BiSbS2O6F2 (Pm)
functional: RS-DDH
computed band gap: 5.8 eV

CsLi2Cl3 (Immm)
functional: evGW0@r2SCAN
computed band gap: 8.4 eV

MgV₂Rh₃ (P4/mmm, tetragonal), at the lattice parameters of MgTi₂Rh₃
functional: HISS
computed band gap: 0.0 eV

Ca₂Ti₂SnO₈ (C2/m, monoclinic)
functional: r2SCAN meta-GGA
computed band gap: 3.4 eV